DFT results

According to HSE06 hybrid DFT, a neutral Sb-on-Ga antisite (next to 4 Sb) in In2Ga2AsSb3 [Pm] (32-atom cell, from the pure elements) (remark: doubtful: it includes the strain energy of another functional's geometry) has a formation energy of 2.06 eV.
According to vdW-DF3-opt2, the (1 1 0) VMo surface [Pm-3m] (6.4 Å thick film) has a work function of 4.94 eV.
According to DFT (PBEsol), Rb4In4Po3Te [Cm] has a formation energy of -0.55 eV/atom.
At the r2SCAN meta-GGA level, Ti2CoIn [C2/m] shows a formation energy of -0.26 eV/atom.
At the r2SCAN meta-GGA level, the (1 1 0) MgHf2S4 surface [C2/m] (10.2 Å thick film) shows a mean distance to the nearest neighbour of 2.476 Å, a distance between the film's outermost nuclei of 9.448 Å and a shortest distance between two atoms of 2.414 Å.
At the DFT-LDA level, a (001) film of HfCrP (about 8 Å thick, with Nb for the outermost Hf) shows a density of states within about 0.2 eV of the Fermi level of 0.906 states/eV per atom and a largest spin moment on one atom of 0.000 μB.
According to SevenNet-0 (machine-learned potential), Sr4In3AuN4 [I4mm] has a transverse speed of sound in a polycrystal of 1.992 km/s and an elastic Debye temperature of 242.3 K.
At the DFT-LDA level, BaIn2Ir4Sn4 [I-42m] shows a computed smallest direct gap of 0.301 eV.
At the DFT (PBEsol) level, Hf2ZrFe9 [R-3m] shows a density of states within about 0.4 eV of the Fermi level of 1.080 states/eV per atom, a spin polarisation near the Fermi level of -9.93 % and a largest spin moment on one atom of 1.747 μB.
At the DFT (PBEsol) level, a neutral B vacancy (4-fold site) in IrB3 [P-6m2] (72-atom cell) shows a density of states within about 0.4 eV of the Fermi level of 0.442 states/eV per atom.
At the DFT (PBEsol) level, Rb4KF5 [I4/mmm] shows a shear modulus (Hill average) of 14.94 GPa, a Young's modulus (Hill average) of 38.34 GPa, an elastic constant C11 of 48.24 GPa, an elastic constant C12 of 26.48 GPa and an elastic constant C13 of 13.72 GPa.
According to WC, the (0 0 1) La2NiAgZn surface [P21/m] (20.7 Å thick film) (remark: doubtful: it includes the strain energy of another functional's geometry) has a surface energy of 0.98 J/m2.
According to r2SCAN-L, SrZn [Pnma] (remark: doubtful: it includes the strain energy of another functional's geometry) has a formation energy of -0.22 eV/atom.
At the DFT (PBEsol) level, Sc6GeTe3S2 [C2] shows a bulk modulus of 79 GPa.
According to vdW-DF3-opt2, O_i^0 in ZrTi2Sn2S10 [P3m1] (45-site supercell) has a computed widest gap near the Fermi level of 0.208 eV and a computed gap between filled and empty levels of 0.208 eV.
According to r2SCAN meta-GGA, B2Al3N5 [Imm2] has a formation energy of -1.28 eV/atom.
In the lab, Al (Fm-3m) shows a mean surface energy of 0.98 J/m² (solid-vapor surface). According to HSE06 hybrid DFT, the (0 0 1) Al surface [P4132] (8.7 Å thick film) (remark: doubtful: it includes the strain energy of another functional's geometry) has a surface energy of 0.91 J/m2.
Measurements on undoped Zn2SiO4 (willemite, R-3) find a band gap of 5.4 eV. According to HSE06 hybrid DFT, Sn_Zn in Zn2SiO4-II (sublattice concentration 1/8) has a computed widest gap near the Fermi level of 2.861 eV and a computed gap between filled and empty levels of 2.861 eV.
At the HSE06 hybrid DFT level, the (10-10) surface of La2RuCo3 [P63/mmc] (8.9 Å film) shows a density of states within about 0.2 eV of the Fermi level of 0.410 states/eV per atom, a spin polarisation near the Fermi level of -1.90 % and a largest spin moment on one atom of 2.070 μB.
At the MS-PBEl level, Sn_Al (site 3 of 3) in Al6As5Sb [P-4m2] (sublattice concentration 1/12) (remark: doubtful: it includes the strain energy of another functional's geometry) shows a substitution energy of 1.62 eV.
At the r2SCAN+SOC level, Bi_Sc in BaScO3 [Pm-3m] (sublattice concentration 1/8) shows a density of states within about 0.4 eV of the Fermi level of 0.863 states/eV per atom.
At the DFT (PBEsol) level, V_O^0 in CdTiTeO6 [P312] (relative to the pure elements, supercell of 27 atoms) shows a formation energy of 2.43 eV.
At the DFT (PBEsol) level, the (1 0 0) V3W3Mo2 surface [Immm] (6.1 Å thick film) (remark: doubtful: the cells may differ in a second way, such as a distortion that only some of them made, so their differences needn't come from the stated change) shows a density of states within about 0.2 eV of the Fermi level of 1.029 states/eV per atom.
At the M11 level, Cs2LiAgCl4 [P4mm] shows a median energy of the optical transitions of 16.95 eV.
According to DFT (PBEsol), Ti4Nb3 [I4/mmm] has an elastic constant C33 of 168.8 GPa, an elastic constant C44 of 14.48 GPa, a Poisson's ratio (Hill average) of 0.407, a longitudinal speed of sound in a polycrystal of 5.096 km/s, a transverse speed of sound in a polycrystal of 2.013 km/s and an elastic Debye temperature of 264.5 K.
According to r2SCAN meta-GGA, Au_Ga in corundum-type Ga2O3 (x_Au = 6.25%) has a net spin moment of the cell of 2 μB and a largest spin moment on one atom of 0.905 μB.
According to PET-MAD-S 1.6+D3(BJ) (machine-learned potential), the (1 1 0) Cu2HfS3 surface [C2/m] (10.8 Å thick film) has a surface energy of 0.87 J/m2.
According to r2SCAN+SOC, the (1 0 0) Sc2Ti2Ge2N surface [I4/mmm] (10.0 Å thick film) has a work function of 3.68 eV.
At the r2SCAN+SOC level, SrPdZnGe2 [I-4m2] shows a density of states within about 0.2 eV of the Fermi level of 0.322 states/eV per atom.
As measured, Ta2O5 (phase not stated) has a band gap of 3.9 eV. According to DD-r2SCANH, Ta2O5 [Cmmm] has a computed widest gap near the Fermi level of 4.287 eV and a computed gap between filled and empty levels of 4.287 eV.
At the PET-OMat-S (machine-learned potential) level, Mn4FeRh7Si4 [P-43m] shows a formation energy of -0.55 eV/atom.
According to DFT (PBEsol), Y2Al3S6 [C2] has a volume of 19.8 Å³/atom.